Calculated properties

When the cesium potassium gold phosphide CsKAuP (Ama2) (at the lattice parameters of RbKAuP) is calculated with r2SCAN, the average nearest-neighbor distance is 2.880 Å and the mean distance d_avg of the 15 nearest atoms from the Cs site is 3.727 Å.
We ran HSE06 on the lithium lanthanum sulfide LiLaS2 (P-3m1) (at the lattice parameters of LiYS2) and found that its average nearest-neighbor distance is 2.705 Å and its mean distance d_avg of the 6 nearest atoms from the La site is 2.821 Å.
When intermetallic TiZn (Pmma) (at the lattice parameters of TiAl) is calculated with r2SCAN, the average nearest-neighbor distance is 2.776 Å and the mean distance d_avg of the 12 nearest atoms from the Zn site is 2.829 Å.
When SrZrSO6 (P312) (+1.2% [11-20]/[0001] shear strain) is calculated with r2SCAN, the average nearest-neighbor distance is 1.820 Å, the shortest Zr–neighbor distance in the first coordination shell is 2.087 Å and the longest Zr bond length in the first coordination shell is 2.089 Å.